## initially bare Mo(100), then modified (added F: 2.5 per nm²), recoil ejection of Mo from the surface, kick along the outward normal to the Mo atom, which has 9 Mo-Mo and 1 Mo-F bonds to the surface and lies 1.70 Å below the highest atom, 0.79 nm² cell at 0 K, one trajectory after a recoil of 7.291 eV
r²SCAN molecular dynamics results
outward normal displacement of Mo at t = 15.09 fs: 0.55 Å
outward normal displacement of Mo at t = 32.52 fs: 1.08 Å
outward normal displacement of Mo at t = 51.47 fs: 1.56 Å
outward normal displacement of Mo at t = 71.09 fs: 2.00 Å
outward normal displacement of Mo at t = 100.51 fs: 2.55 Å
outward normal displacement of Mo at t = 133.2 fs: 3.04 Å